When InMg₂CuSe₄ (space group I4̄2m, #121) is calculated with HSE06 with spin-orbit coupling, the linear spin-splitting coefficient at the conduction band minimum (HSE06) is 0.00 eV Å, the Rashba contribution to the spin texture at the conduction band edge (HSE06) is 0.00 %, the valence-band-edge valley splitting calculated with HSE06 is 0.000 meV and the HSE06 lowest direct band gap minus fundamental band gap, both including spin–orbit coupling is 0.00 eV.